Computed values

Pca2_1 Hf0.5Zr0.5O2 (010) slab in vacuum (6 cation layers), polar c axis, alternating Hf and Zr planes, 1×2 supercell, clean surfaces / one-shot HSE06 on r2SCAN+rVV10 orbitals and geometries (remark: not checked against measurements; it may have no barrier to the lower form; only metastable) / surface energy (mean of both faces): 1.83 J/m2 / energy relative to the bulk monoclinic (P21/c) phase: 572.4 meV per cation
a free-standing (110) film of 6 cation layers cut from polar orthorhombic (Pca21) HfO2, polar axis c, bare / r2SCAN+rVV10 (remark: not checked against measurements) / surface energy (mean of both faces): 2.06 J/m2 / energy relative to the bulk monoclinic (P21/c) phase: 824.7 meV per cation / energy of the crystal that it was cut from relative to the bulk monoclinic (P21/c) phase: 44.8 meV per cation / magnitude of the difference between its faces' vacuum levels: 0.00 eV
a free-standing (010) film of 6 cation layers cut from polar orthorhombic (Pca21) ZrO2, polar axis c, with 2 H2O taken up on each face per 27 Å² cell / HSE06 on r2SCAN+rVV10 geometries (remark: the same calculation in r2SCAN+rVV10 missed its lab check) / surface energy (mean of both faces, relative to the crystal and free H2O at 0 K): -0.06 J/m2 / energy change from the bare film (per H2O taken up, negative if favorable): -1.507 eV